- RuAl (space group Pm-3m), V_Al–F complex, F next to 2 Al and 2 Ru, one Ru atom moved from its own site to a site of Al: r²SCAN+rVV10 on rescaled r²SCAN geometries (remark: not checked against measurements; the lone vacancy reconstructs, with one Ru atom moved from its own site to a site of Al) binding energy of interstitial F to the vacancy (positive if they attract, without zero-point energy) 3.18 eV, binding energy of interstitial F to the vacancy (positive if they attract, with zero-point energy from r2SCAN) 3.20 eV
- NbAl₃ (space group I4/mmm), V_Nb–F complex, F next to 2 Al: RPBE on rescaled r²SCAN geometries (remark: not checked against measurements) binding energy of interstitial F to the vacancy (positive if they attract, without zero-point energy) 2.37 eV, binding energy of interstitial F to the vacancy (positive if they attract, with zero-point energy from r2SCAN) 2.40 eV